Simulation summary

crystal  case  method  remark  internuclear distance r between the attacked niobium and the leaving oxygen [Å]  distance of the molecule's oxygen atom from the attacked niobium atom [Å]  separation between the incoming molecule's O and the transferred H [Å]  r(leaving O···transferred H) [Å]
a-Nb₂O₅  reaction Nb-O + CH3OH → Nb-OCH3 + H-O of one molecule with one Nb-O bond, at one 1.83 Å bond picked as typical, with the attacked Nb bonded to 5 O, and the leaving O to 2 Nb at an angle of 136° to the bond, with the molecule beside it, before it reacts  r²SCAN+rVV10  a learned potential made the glass; other bonds change too  1.83  4.20  0.99  3.62